DFT results

hexagonal MgHfIn in P6₃/mmc by r2SCAN → L* 79, a* (CIELAB colour) -3, yellowness (b*) 1, chroma (C*ab) 3
tetragonal YZrGe in P4/nmm by r2SCAN → average interband ε₂ between 800 and 2500 nm 23
Ba2SnS4 in P21/m by r2SCAN+rVV10 → average electron effective mass 0.61 m₀
Cs2YHg3F12 in R-3m by r2SCAN → N(EF) 0.19 per eV per atom
hexagonal Mg₆AgAu in P6̄m2 by r2SCAN → wavelength of the dip in R(λ) 510 nm, reflectivity at the dip 70 %
monoclinic MgCd(NO₂)₄·2H₂O in C2/c by r2SCAN → enthalpy of formation -0.82 eV atom⁻¹
tetragonal LaMgSn₆ in P4/mmm, Mössbauer hyperfine parameters of 119Sn by r2SCAN → average isomer shift relative to CaSnO₃ or SnO₂ 2.61 mm/s
monoclinic KTl₂SbF₆ in P2₁/c by r2SCAN → Sb 5s electron count per atom (filled states) 1.8, normalized first moment of the occupied Sb 5s projected density of states about the VBM -5.74 eV, Sb 5p electron count per atom (filled states) 1.0, normalized first moment of the occupied Sb 5p projected density of states about the VBM -5.28 eV, F 2p electron count per atom (filled states) 5.6, normalized first moment of the occupied F 2p projected density of states about the VBM -3.90 eV
monoclinic La₃Fe₂Si₄ in C2/m by r2SCAN → max. atomic-sphere spin moment ms 2.33 Bohr magnetons
orthorhombic Zr₄PtGa₃ in Pmm2 by r2SCAN → Ga–Ga nearest-neighbor distance 2.54 Å, nearest-neighbour bond length d(Pt–Ga) 2.65 Å, nearest-neighbour bond length d(Zr–Pt) 2.74 Å, nearest-neighbour bond length d(Zr–Ga) 2.79 Å
tetragonal Y₄Bi₂Sb in I4̄2d by r2SCAN+rVV10 (remark: metallic, and in good metals electrons carry most of the heat) → bulk modulus divided by modulus of rigidity 2.00, vl 3.84 km s⁻¹, transverse speed of sound 2.10 km s⁻¹, Debye sound velocity vD 2.35 km s⁻¹, Debye temperature θD 228 K, minimum lattice thermal conductivity κ_min 0.48 W/m·K
Li4Sr3Ge2N6 in C2/m by r2SCAN → single-crystal elastic constant C11 164 GPa, single-crystal elastic constant C12 65.2 GPa, single-crystal elastic constant C13 60.7 GPa, single-crystal elastic constant C22 151 GPa, single-crystal elastic constant C23 46.5 GPa, single-crystal elastic constant C33 171 GPa